DFT results

We ran PBEsol on KRb₃Sr₄Bi₃As (I4mm) (remark: doubtful) and found that its average high-frequency dielectric constant is 6.931 and its n∞ (orientational average) is 2.633.

We ran LDA on SiGe3O8 (P-4) (+2.4% biaxial strain in the (001) plane) and found that its volume is 14.6 Å^3/atom.